DFT results

Crystal	Symmetry	System	Method	Remark	Result
ZrTi2AgN	P4/mmm	-1% uniaxial strain along [110]	DFT (LDA)	-	average DOS within approximately ±0.2 eV of the Fermi level 0.908 states/eV per atom; strain-induced change in total energy 1.116 meV atom⁻¹; uniaxial stress (+ tensile, − compressive) -2.418 GPa
LaRuGe2	R-3m	-	DFT-PBEsol	-	average DOS within approximately ±0.2 eV of the Fermi level 0.669 states/eV per atom; mean carrier speed at the Fermi energy 4.052 10⁵ m/s; elastic stiffness c11 203.2 GPa; elastic stiffness c12 121.4 GPa; elastic stiffness c13 77.24 GPa; elastic stiffness c33 134.6 GPa
Ba2IrZnO6	Fm-3m	-2% biaxial strain in the (001) plane	vdW-DF-cx	not the ground state	average DOS within approximately ±0.2 eV of the Fermi level 0.441 states/eV per atom; spin polarisation near the Fermi level 24.87 %; maximum local spin moment 1.179 μ_B
HfPdCuGa	F-43m	-	r2SCAN+rVV10	-	average DOS within approximately ±0.2 eV of the Fermi level 0.331 states/eV per atom; mean carrier speed at the Fermi energy 5.479 10⁵ m/s
ScPt2Al	P63/mmc	on the lattice of ScPt2Sn	r2SCAN+D3(BJ)-ATM	-	average DOS within approximately ±0.2 eV of the Fermi level 0.627 states/eV per atom
Ba2Au3Si	Pmm2	-	rMS-RPBEl	-	average DOS within approximately ±0.2 eV of the Fermi level 0.611 states/eV per atom
ZrCr2Mn	F-43m	-	LAK	-	average DOS within approximately ±0.2 eV of the Fermi level 0.843 states/eV per atom; mean carrier speed at the Fermi energy 3.401 10⁵ m/s
Nb2AuC	R-3m	-	DFT-r2SCAN	-	average DOS within approximately ±0.2 eV of the Fermi level 0.500 states/eV per atom; mean carrier speed at the Fermi energy 4.877 10⁵ m/s; Drude plasma energy ħω_p averaged over directions 4.919 eV; in-plane Drude plasma frequency 5.258 eV; c-axis unscreened plasma energy 4.159 eV; ρ_0λ averaged over transport directions 11.18 10⁻¹⁶ Ω m²
L12 HfPt3	Pm-3m	-1.5% biaxial strain in the (001) plane	r2SCAN+D3(BJ)-ATM+SOC	-	average DOS within approximately ±0.2 eV of the Fermi level 0.053 states/eV per atom; strain-induced change in total energy 9.327 meV atom⁻¹; direction-averaged in-plane stress σ_ip (positive for tension) -6.446 GPa
GaAl5	P-3m1	-	DFT (LDA)	-	average DOS within approximately ±0.2 eV of the Fermi level 0.383 states/eV per atom
ZrPtGe	P63mc	-	HSEsol	-	average DOS within approximately ±0.2 eV of the Fermi level 0.197 states/eV per atom
W2Au3Zn	P4/mmm	-	MS2	-	average DOS within approximately ±0.2 eV of the Fermi level 0.569 states/eV per atom